Pb4SSe2Te (C2/m, No. 12), +2% strain along [010], no Poisson relaxation
functional: DFT (PBEsol)
remark: doubtful: the gap is so narrow that the bands may be inverted
hole effective mass mh* harmonically averaged over directions: 0.118 m₀

WHfN2 (P-6m2, No. 187)
functional: SevenNet-l3i5 (machine-learned potential)
remark: doubtful: it relaxed to a cell whose proportions differ from the given one's by over 8%; without LO-TO splitting
highest Γ-point phonon frequency: 876 cm⁻¹

ZnHg2Cd2Te5 (R3m, No. 160)
functional: DFT (PBE)
cell volume per atom: 35.1 A^3/atom

Pt2GeSi (Pmc21)
functional: DFT (r2SCAN)
lattice parameter along the a axis: 3.661 Å
b-axis lattice constant: 6.052 Å
lattice parameter c: 5.703 Å
density ρ: 12.90 g/cm³
average nearest-neighbour interatomic distance: 2.432 Å
shortest Pt–X distance (X in the first shell): 2.391 Å

cadmium thiogallate (CdGa2S4) (Fd-3m, No. 227), uniaxial strain ε = -1.2% along [001]
functional: DFT (r2SCAN)
elastic strain energy: 0.274 meV/atom
stress along the uniaxial loading direction (positive for tension): -0.368 GPa

Ge3ZrHf2O9 (P4/mmm, No. 123)
functional: PBE0@PBE
calculated band-gap energy: 3.47 eV

MgZnO2 (P3m1)
functional: DFT (r2SCAN)
lattice parameter along the a axis: 2.998 Å
lattice parameter c: 14.65 Å
density ρ: 5.314 g/cm³
average nearest-neighbour interatomic distance: 2.110 Å
shortest Zn–X distance (X in the first shell): 2.128 Å
distance from Zn to its farthest first-shell neighbor: 2.137 Å

Al2NiTi (Fm-3m, No. 225)
functional: DFT (PBE)
remark: doubtful
magnetic moment: 0.32 μB per atom